According to scalar-relativistic PBE0, an isolated neutral Sr–Te atom pair (head-on approach along the lowest potential curve found, at the stated c.m. energy) (remark: not checked against measurements) has a distance of closest approach r_0 at E = 1000 eV of 0.699 angstrom and a distance of closest approach r_0 at E = 3000 eV of 0.4914 angstrom. At the scalar-relativistic LDA level, an isolated neutral B–Ba atom pair (head-on approach along the lowest potential curve found, at the stated c.m. energy) (remark: not checked against measurements) shows a distance of closest approach r_0 at E = 1 eV of 1.750 angstrom, a distance of closest approach r_0 at E = 3 eV of 1.626 angstrom, a distance of closest approach r_0 at E = 10 eV of 1.401 angstrom, a distance of closest approach r_0 at E = 30 eV of 1.162 angstrom, a distance of closest approach r_0 at E = 100 eV of 0.879 angstrom and a distance of closest approach r_0 at E = 300 eV of 0.631 angstrom.